With r²SCAN-D4//ωB97X-D3(BJ), we obtain for gaseous Ru(allyl)2(CO) (name: bis(allyl)(carbonyl)ruthenium) (remark: not checked against measurements) a VIE of 7.60 eV, an adiabatic ionization energy of 7.01 eV, an EA_vert of 0.40 eV, an AEA of 0.84 eV and an anion vertical electron detachment energy (VEDE) of 1.20 eV.

Calculations on antipolar o-HfO2 (Pbca) with 3.12% Ba cation substitution compensated by 1.56% vacancies on the O sublattice (clamped to the polar phase's (001) plane at -3% biaxial strain, in its own lowest orientation, one quasi-random Hf31BaO63 cell) with HSE06 on r²SCAN+rVV10 geometries (remark: not checked against measurements) yield a calculated Eg (counting any defect levels) of 5.80 eV.

With r²SCAN+rVV10, we obtain for a vacuum-separated HfO2 (001) slab containing 6 cation planes and constructed from the non-centrosymmetric orthorhombic structure (space group Pca2_1) (polar axis c, with 2 × (OH⁻ added on the positive face and H⁺ added on the negative face) per 26 Å² cell, faces named by its polarization as cut) (remark: not checked against measurements; the film left that phase as it relaxed, and what it became depends on the search) an average bond length d_avg of O coordinated to 2 metal atoms at the surface with negative polarization charge of 1.99 angstrom, an average net Bader charge of O with 2 cation neighbors at the P− surface of -1.27 e, an average bond length d_avg of O coordinated to 3 metal atoms at the surface with negative polarization charge of 2.10 angstrom, an average net Bader charge of O with 3 cation neighbors at the P− surface of -1.32 e, a mean bond distance to the cations for 2-coordinate OH on the negatively polarised face of 2.17 angstrom and a mean Bader charge on OH bonded to 2 cations at the negative polar face of -0.68 e.

Calculations on an O vacancy near the interface of monoclinic-phase HfO2(001) on an amorphous SiO2 layer (3.5 Å into the monoclinic HfO2 from interface 2, at a site bonded to 3 Hf) with HSE (remark: one site in one model; this method missed its lab check) yield an isotropic HFCC (177Hf) of the atom with the largest spin population, charge state +1 of 162.9 MHz.

Calculations on Rh on Ga's site in InGaZnO4 (P2/m) (with its cations ordered, net spin 0 μB at charge +2 and 1 μB at charge +1) with HISS (remark: such barriers missed their lab check, and real ones can be far lower) yield a Marcus activation energy for electron capture by the defect in charge state +2 of 0.72 eV, a classical barrier to hole trapping by the defect in charge state +1, from configuration-coordinate curves of 0.03 eV and a nonradiative hole capture barrier in the Marcus approximation, charge state +1 before capture of 0.04 eV.

Calculations on the decomposition TiI2* → TiI* + I* over Al-terminated γ-TiAl(110) with RPBE//rev-vdW-DF2 (remark: may include the slab's own magnetism) yield an activation barrier relative to the adsorbed reactant of 0.86 eV.

Calculations on gaseous SOF (name: fluorooxosulfur) with ωB97M-V without VV10//ωB97X-D3(BJ) (remark: not checked against measurements) yield a mean static electronic polarizability ⟨α⟩ of 3.71 Å³.

Calculations on the gas-phase reaction IrCp(CO)(NMe3) → IrCp(NMe3) + CO with ωB97M(2)//PBE0-D3(BJ) (remark: not checked against measurements; a species has a lower, rearranged form) yield a BDE at 298 K of 290.5 kJ mol⁻¹.

With r²SCAN, we obtain for an In atom (neighbours O at 2.04, 2.13, 2.14, 2.17 and 2.33 Å; nearest metal Ga at 3.22 Å; 5.02 Å from the defect) at an O vacancy (charge +1; the missing O was bonded to 1 In and 2 Ga; nearest metals Ga at 1.7 Å, Ga at 1.9 Å, In at 2.6 Å, Ga at 3.1 Å and Zn at 3.4 Å) in amorphous mixed oxide of indium, gallium and zinc in the atomic proportions 2:1:2 (remark: not checked against measurements; a learned potential made the glass; this method's Ga and In couplings were 30 to 70% too small in two measured radicals; the isotropic part lacks core polarization; this form is never the stable one in HSE06) an a_iso(¹¹⁵In) of 56.8 MHz, an A_min(¹¹⁵In) (hyperfine principal value of smallest magnitude) of 53.5 MHz, an intermediate-magnitude principal value of the ¹¹⁵In hyperfine tensor of 53.5 MHz and a largest-magnitude principal value of the ¹¹⁵In hyperfine tensor of 63.5 MHz.

Calculations on a C atom (in C2H6In; bonded to 3 H and In; one of 2 alike) of reacted InMe3 (split into C2H6In (on O) and CH3 (on Al)) on Al2O3 (amorphous, 7.2 surface OH per nm²) (coverage 0.90 per nm²) with r²SCAN+rVV10 (remark: one small patch, and a learned potential made the glass; the surface is metastable, as it has a lower form; other products may be lower) yield a r(C-H) of 1.09 angstrom, a r(C-In) of 2.16 angstrom and a height relative to the topmost heavy atom of the surface before adsorption of 2.0 angstrom.

With LDA, we obtain for monoclinic P21/c ZrO2 doped with 6.25% Si on the cation sites (clamped to the polar phase's (001) plane at +2% biaxial strain, in its own lowest orientation, one quasi-random Zr30Si2O64 cell) (remark: not checked against measurements) a shortest pseudocubic lattice parameter of 5.079 angstrom, a median of the three pseudocubic lattice parameters of 5.104 angstrom and a maximum pseudocubic lattice parameter of 5.342 angstrom.

With r²SCAN + a Boltzmann size-effect model, we obtain for pentatungsten trisilicide (I4/mcm) ((001) top surface, current in that plane and perpendicular to [100], single crystal with fully diffuse surfaces) (remark: not checked against measurements; its bulk resistivity comes from a calculation that missed its lab check) a ρ(295 K) of a square wire, w = h = 5 nm of 75.2 uOhm cm, a ρ(295 K) of a square wire, w = h = 10 nm of 59.2 uOhm cm and a ρ(295 K) of a square wire, w = h = 20 nm of 51.6 uOhm cm.

Calculations on an O atom (of a hydroxyl; neighbours Zn at 2.14 Å (which has 5 O), In at 2.17 Å (6 O), In at 2.22 Å (6 O); H at 0.980 Å; 0.98 Å from the defect) at interstitial H (charge +1; as a hydroxyl; nearest metals In at 2.6 Å, In at 2.6 Å, Zn at 2.7 Å, Zn at 2.8 Å and Zn at 3.0 Å) in amorphous In-Zn oxide (In:Zn = 2:1) with LAK ΔSCF on r²SCAN geometries (remark: a learned potential made the glass; includes a lasting rearrangement of the glass; without the cell's charged background, about 0.2 eV higher per unit of positive charge) yield an O 1s binding energy relative to the average for oxygen in the defect-free film of 2.00 eV.

With transition-state theory on rev-vdW-DF2//r²SCAN+rVV10, we obtain for MoO2Cl2 adsorbed on a full inhibitor layer of ethanol (bound by EtOH + OH* → C2H5O* + H2O; 4.5 per nm²) on hydroxylated (-111) surface of monoclinic ZrO2, with 4.5 bridging OH groups per nm² (1.33 nm² cell) (remark: not checked against measurements; with estimated vibrations) an Arrhenius activation energy of molecular desorption at 400 °C of 1.38 eV, a log10 of the rate coefficient for molecular desorption in s⁻¹ at 250 °C of 5.3, a log10 of the rate coefficient for molecular desorption in s⁻¹ at 400 °C of 8.3 and a log10 of the rate coefficient for molecular desorption in s⁻¹ at 550 °C of 10.2.

Calculations on rutile TiO2 with 2 Ti replaced by Al and 1 oxygen vacancy in a supercell of 16 formula units (lowest arrangement found, (110) film at -1% biaxial strain, space group Fmm2) with r²SCAN+rVV10 (remark: not checked against measurements; the rutile cell can't hold a distortion that may lower it; for one orientation of the dopants) yield an effective coordination number (ECN) of titanium of 5.6, a maximum deviation of titanium from its ideal crystallographic position of 0.40 angstrom and a maximum deviation of oxygen from its ideal crystallographic position of 0.18 angstrom.

With a collision-limit estimate on CCSD(T)//PBE0-D3(BJ), we obtain for the gas-phase reaction AsH2(SH) → AsH2 + SH (remark: not checked against measurements) an upper limit of log10 k∞ (k∞ in s⁻¹) at 200 °C of -10.1, an upper limit of log10 k∞ (k∞ in s⁻¹) at 300 °C of -5.3 and an upper limit of log10 k∞ (k∞ in s⁻¹) at 400 °C of -2.0.